Simulation summary

We ran optB88-vdW on rhombohedral CoNi (10-10) [No. 166] (5.6 Å film) and found that its surface energy is 2.9 J/m². We ran GGA-PBE on tetragonal GeSiO4 (100) [No. 113] (8.7 Å film) and found that its surface energy is 0.9 J/m². We ran GGA-PBE on orthorhombic Ta2VC3 (001) [No. 71] (4.6 Å film) (remark: doubtful: it includes the strain energy of another functional's geometry) and found that its surface energy is 3.5 J/m². When rutile hafnia (001) [No. 136] (8.0 Å film) is calculated with SevenNet-l3i5 (machine-learned potential), the surface energy is 1.9 J/m². We ran PET-OMat-S (machine-learned potential) on the (100) surface of gamma-TiCu [P4/nmm] (9.4 Å film) and found that its surface energy is 2.1 J/m². We ran DFT-LDA on fcc palladium (110) (9.6 Å film) and found that its surface energy is 2.3 J/m². As measured, Pd (fcc, Fm-3m) has a mean surface energy of 2.1 J/m². When rhombohedral scandium aluminate (11-20) [No. 160] (6.4 Å film) is calculated with SevenNet-l3i5+D3(BJ) (machine-learned potential), the surface energy is 1.7 J/m². We ran PET-MAD-S 1.6 (machine-learned potential) on trigonal silver aluminium telluride (11-20) [No. 156] (4.4 Å film) and found that its surface energy is 0.1 J/m². We ran DFT-LDA on zinc blende gallium(III) arsenide (110) (10.0 Å film) (remark: doubtful: it includes the strain energy of another functional's geometry) and found that its surface energy is 0.8 J/m². In the lab, it shows a surface energy of 0.76 J/m² ((110) face, fracture surface energy). When trigonal MgHgZnS3 (11-20) [No. 156] (7.9 Å film) is calculated with GGA-PBEsol, the surface energy is 0.4 J/m². We ran r²SCAN on fcc barium metal (111) (7.1 Å film) and found that its surface energy is 0.3 J/m². We ran PET-OMAD-S (machine-learned potential) on the (11-20) surface of In2CN [R-3m] (5.0 Å film) and found that its surface energy is 1.3 J/m². We ran GGA-PBEsol on cubic MoNiSi (110) [No. 216] (9.8 Å film) and found that its surface energy is 2.0 J/m². When the (100) surface of Ga3Al2Sb5 [Imm2] (8.7 Å film) is calculated with r²SCAN (remark: doubtful: it includes the strain energy of another functional's geometry), the surface energy is 0.6 J/m². When rhombohedral silver chromium diselenide (11-20) [No. 160] (3.8 Å film) is calculated with GGA-PBE, the surface energy is 0.3 J/m². When hexagonal HfMoN2 (11-20) [No. 187] (8.9 Å film) is calculated with PET-OMat-S (machine-learned potential), the surface energy is 1.0 J/m². We ran GGA-PBE on the (11-20) surface of CaAl2Si2 [P-3m1] (6.2 Å film) and found that its surface energy is 0.9 J/m². When rhombohedral B2NP (11-20) [No. 160] (4.3 Å film) is calculated with SevenNet-l3i5 (machine-learned potential), the surface energy is 0.3 J/m². We ran PBE+D3 on tetragonal zinc tin antimonide (110) [No. 122] (6.7 Å film) (remark: doubtful: it includes the strain energy of another functional's geometry) and found that its surface energy is 0.6 J/m². We ran DFT-LDA on rhombohedral V2CO (11-20) [No. 166] (5.8 Å film) and found that its surface energy is 2.8 J/m². When rhombohedral InBP2 (11-20) [No. 160] (7.3 Å film) is calculated with PET-OMat-S (machine-learned potential), the surface energy is 0.1 J/m². When tetragonal AgCuIn4 (100) [No. 97] (10.3 Å film) is calculated with GGA-PBE, the surface energy is 0.5 J/m². We ran GGA-PBEsol on the (11-20) surface of Al2PAs [R3m] (13.9 Å film) (remark: doubtful: it includes the strain energy of another functional's geometry) and found that its surface energy is 0.9 J/m². When orthorhombic In2AlAs2Sb (010) [No. 44] (8.7 Å film) is calculated with SevenNet-0+D3(BJ) (machine-learned potential), the surface energy is 0.6 J/m². When rock salt quicklime (001) (9.7 Å film) is calculated with DFT-LDA, the surface energy is 0.9 J/m². Measurements on CaO (Fm-3m) find a mean surface energy of 1.37 J/m² (296 K, surface enthalpy from heat of dissolution of powder, heat of solution calorimetry). When the (11-20) surface of CuPt-ordered In2PAs [R3m] (6.3 Å film) is calculated with GGA-PBE (remark: doubtful: it includes the strain energy of another functional's geometry), the surface energy is 0.5 J/m². When hexagonal Ir2GaPb (11-20) [No. 187] (3.9 Å film) is calculated with PET-OMat-S (machine-learned potential), the surface energy is 0.8 J/m². We ran GGA-PBEsol on orthorhombic Y2AlSi2 (100) [No. 71] (6.1 Å film) and found that its surface energy is 1.6 J/m². When the (001) surface of Ta2NbSi6 [C222] (13.2 Å film) is calculated with GGA-PBE, the surface energy is 2.4 J/m². When the (100) surface of AgCoAl [I4mm] (4.3 Å film) is calculated with PET-OMat-S (machine-learned potential), the surface energy is 1.5 J/m². When the (11-20) surface of MgCd3Te4 [R3m] (6.9 Å film) is calculated with DFT-LDA (remark: doubtful: it includes the strain energy of another functional's geometry), the surface energy is 0.4 J/m². We ran rev-vdW-DF2 on trigonal ZrTaCN (11-20) [No. 156] (9.4 Å film) (remark: doubtful: it includes the strain energy of another functional's geometry) and found that its surface energy is 3.3 J/m².